Simulation summary

formula	symmetry	functional	result
ScTiRhPt	F-43m, #216	r²SCAN	density of states at the Fermi level with spin-orbit coupling 0.97 per eV per atom; cohesive energy with SOC 5.71 eV/atom
Ca2Ir3AgGe4	P-4m2, #115	r²SCAN	density of states at the Fermi level with spin-orbit coupling 0.54 per eV per atom
ordered ScMg0.5Zn0.5Pt2	R-3m, #166	r²SCAN	density of states at the Fermi level with spin-orbit coupling 0.48 per eV per atom; cohesive energy with SOC 4.99 eV/atom
Sr2CaPaO6	P21/c, #14	r²SCAN	density of states at the Fermi level with spin-orbit coupling 0.47 per eV per atom
Pt5Ag	Cmmm, #65	r²SCAN	density of states at the Fermi level with spin-orbit coupling 1.04 per eV per atom
Y4Pt3Ga16	P4/mmm, #123	r²SCAN	density of states at the Fermi level with spin-orbit coupling 0.22 per eV per atom
Th5GeSe4	Immm, #71	r2SCAN+rVV10	density of states at the Fermi level with spin-orbit coupling 0.63 per eV per atom
CuPdPt2O6	Cmmm, #65	r²SCAN	density of states at the Fermi level with spin-orbit coupling 0.20 per eV per atom
Ag3In2Sn	Cmcm, #63	r²SCAN	density of states at the Fermi level with spin-orbit coupling 0.37 per eV per atom
Cu2Au6Ge	C2/m, #12	r²SCAN	density of states at the Fermi level with spin-orbit coupling 0.30 per eV per atom
Ni2PtGe4	R-3m, #166	r²SCAN	density of states at the Fermi level with spin-orbit coupling 0.31 per eV per atom
α-USi2	-	r²SCAN	density of states at the Fermi level with spin-orbit coupling 0.72 per eV per atom
Lu3Ir2Hg	P4/mmm, #123	r²SCAN	density of states at the Fermi level with spin-orbit coupling 0.44 per eV per atom
La3IrPd	P-1, #2	r²SCAN	density of states at the Fermi level with spin-orbit coupling 0.88 per eV per atom
ScIr4Zn8	I4/mmm	r²SCAN	density of states at the Fermi level with spin-orbit coupling 0.38 per eV per atom; cohesive energy with SOC 3.52 eV/atom
NiRh2Pt	I-4m2, #119	r²SCAN	density of states at the Fermi level with spin-orbit coupling 1.24 per eV per atom; cohesive energy with SOC 5.10 eV/atom